## orthorhombic Pd3AuB (Amm2)
r²SCAN results
resistivity times mean free path along worst axis: 10.9 ×10⁻¹⁶ Ω m²

## tetragonal NbCoAuZn (P4mm)
r²SCAN results
colour CIELAB (L*): 79
colour CIELAB (a*): -2
colour CIELAB (b*): 8
colour CIELAB (C*): 8